First-principles data

At the a mean-field microkinetic model on rev-vdW-DF2 (worse than guessing on published processes) level, Ir thermal ALD process IrH(PF₃)₄/CH₃CH₂I/H₂ on Ir(111) (doses: 10 Pa for 2 s then 100 Pa for 10 s then 100 Pa for 10 s, with 5 s purges) (remark: this model missed its lab check; no growth of Ir; that may be false, as this functional puts deposition too far uphill) shows a net growth per cycle (GPC) of Ir at 300 °C of 0.014 atoms/nm² and a net growth per cycle (GPC) of Ir at 400 °C of 0.041 atoms/nm².